Calculated properties

Crystal & Symmetry & System & Functional & Remark & Result \\
\hline
Al$_3$Ni$_2$ & P$\bar{3}$m1, No. 164 & $\mathrm{Br_{i}}$ center, ground-state site, Br displaces host Ni from its site, 7-fold Al coordination, ejected Ni off the lattice, Br from gaseous Br$_2$ & r²SCAN & not checked against measurements; the lowest interstitial has a host atom off its site, which may take a high barrier to reach & solution energy without ZPE correction 3.38 eV; dissolution energy including zero-point vibrational energy 3.39 eV \\
B atom inserted into amorphous W$_4$N & - & largest-void insertion with ionic relaxation, mean of the per-site values & RPBE on r2SCAN geometries & not checked against measurements; a learned potential made the glass & incorporation energy with respect to bulk B -0.03 eV \\
Al3Sc & Pm-3m & Zr on Sc's site & RPBE on r2SCAN geometries & not checked against measurements & Zr impurity formation energy, referenced to bulk Zr and bulk Sc -0.15 eV \\
TaSi$_2$ & P6$_2$22, No. 180 & $\mathrm{N_{i}}$ center, energetically preferred site, N with 2 Si and 1 Ta neighbors, NH$_3$ as the N source, H$_2$ released & RPBE on rescaled r2SCAN geometries & not checked against measurements & solution energy without ZPE correction 2.97 eV; E$_{sol}$ incl. r2SCAN ZPE 2.58 eV \\
AlRh & Pm$\bar{3}$m, No. 221 & $\mathrm{Ti_{Al}}$ center, element-rich limits at μ$_i$ = μ$_i$(pure element) or where a vacancy formation energy reaches zero, other compounds neglected & RPBE on r2SCAN geometries & not checked against measurements & solution energy of Ti under Rh-rich conditions, relative to bulk Ti -1.42 eV; solution energy of Ti under Al-rich conditions, relative to bulk Ti 0.17 eV \\
MoP & P$\bar{6}$m2, No. 187 & chlorine trapped by the molybdenum vacancy, Cl adjacent to 2 Mo and 6 P, including the cost of creating the Mo vacancy, relative to gas-phase Cl$_2$ and pure molybdenum & r²SCAN & not checked against measurements & solution energy without ZPE correction 5.11 eV; dissolution energy including zero-point vibrational energy 5.15 eV \\
Ni atom inserted into amorphous GeSe & - & q = 0, average of the lowest-energy sites of the cells & DD-PBE0 on r2SCAN geometries & not checked against measurements; a learned potential made the glass & solution energy relative to a free nickel atom -4.49 eV \\
Al$_2$Au & Fm$\bar{3}$m, No. 225 & bromine trapped by the aluminum vacancy, 4 Au and 6 Al around Br, counting Al vacancy formation relative to pure Al, Br supplied by HBr with loss of H$_2$ & PBEsol on rescaled r2SCAN geometries & not checked against measurements & solution energy without ZPE correction 2.59 eV; E$_{sol}$ incl. r2SCAN ZPE 2.58 eV \\
VSi$_2$ & P6$_2$22, No. 180 & $\mathrm{C_{i}}$ center, energetically preferred site, C with 4 Si and 4 V neighbors, CH$_4$ as the C source, H$_2$ released & PBEsol on rescaled r2SCAN geometries & not checked against measurements & solution energy without ZPE correction 4.03 eV; E$_{sol}$ incl. r2SCAN ZPE 3.48 eV \\
isolated Ga atom dissolved interstitially in an amorphous Si-rich SiN:H dielectric (H atomic fraction 13%) & - & q = 0, average of the lowest-energy sites of the cells & PBEsol on r2SCAN geometries & not checked against measurements; the glass is a bond-switching model & incorporation energy with respect to bulk Ga 1.67 eV; solution energy relative to a free gallium atom -1.39 eV \\
Nb$_2$N & P$\bar{3}$1m, No. 162 & $\mathrm{Sb_{Nb}}$ center & optB86b-vdW on r2SCAN geometries & not checked against measurements & Sb impurity formation energy, referenced to bulk Sb and bulk Nb 3.76 eV \\
amorphous MgAl2O4 & - & one Ar atom, at one cell's lowest site, centred 2.45 Å from the nearest atom of the undisturbed glass, closest contact Ar to Al 2.56 Å & PBE0-D3(BJ) on r2SCAN+rVV10 geometries & not checked against measurements; a learned potential made the glass & binding energy of the dissolved species in the host (free gas as zero, negative if bound) 1.78 eV \\
InGaZnO$_4$ in the amorphous state & - & one Ar atom, guest in the most stable position of one cell, its centre 2.09 Å from the nearest atom of the empty glass, nearest guest–host pair Ar–Zn at 2.49 Å & rev-vdW-DF2 on r2SCAN+rVV10 geometries & not checked against measurements; a learned potential made the glass; bonds of the glass change & binding energy of the dissolved species in the host (free gas as zero, negative if bound) 1.51 eV \\
ZrN & Fm$\bar{3}$m, No. 225 & $\mathrm{Cd_{N}}$ center & PBEsol on r2SCAN geometries & not checked against measurements & Cd impurity formation energy, referenced to bulk Cd and N$_2$ 9.52 eV \\
TiRu & Pm$\bar{3}$m, No. 221 & $\mathrm{Pd_{Ti}}$ center, element-rich limits at μ$_i$ = μ$_i$(pure element) or where a vacancy formation energy reaches zero, other compounds neglected & r²SCAN & not checked against measurements; may not be converged with the cell's size & solution energy of Pd under Ru-rich conditions, relative to bulk Pd 0.75 eV; solution energy of Pd under Ti-rich conditions, relative to bulk Pd 2.44 eV \\
Ti2AlN & P63/mmc & Pd on Ti's site & RPBE on r2SCAN geometries & not checked against measurements & Pd impurity formation energy, referenced to bulk Pd and bulk Ti 1.88 eV \\